We ran DFT (LDA) on a (10-10) film of BaCu2Al (about 7 Å thick (on the ordered crystal's own axes), with Co for the outermost Cu) (remark: doubtful) and found that its density of states within about 0.2 eV of the Fermi level is 0.825 states/eV per atom.
When a film with its surfaces parallel to the (110) planes of WNi2 (around 11 Å thick, {111} surface in the parent cubic setting, substitutional Co on the outermost Ni sites) is calculated with DFT-PBEsol, the density of states within about 0.2 eV of the Fermi level is 1.014 states/eV per atom and the spin polarisation near the Fermi level is -17.95 %.
We ran DFT-r2SCAN on the (10-10) surface of kotulskite (PdTe) (10.8 Å slab) and found that its density of states within about 0.2 eV of the Fermi level is 0.454 states/eV per atom.
When MnFe2Ga [Immm] is calculated with HISS, the density of states within about 0.2 eV of the Fermi level is 0.247 states/eV per atom, the spin polarisation near the Fermi level is -8.26 % and the largest spin moment on one atom is 3.736 μB.